Within scalar-relativistic MP2, a single gas-phase pair of neutral Na and Sc atoms (lowest-energy state found, zero impact parameter, as a function of c.m. collision energy) (remark: not checked against measurements) is found to have a minimum internuclear distance at a collision energy of 1000 eV of 0.4088 Å and a minimum internuclear distance at a collision energy of 3000 eV of 0.2503 Å.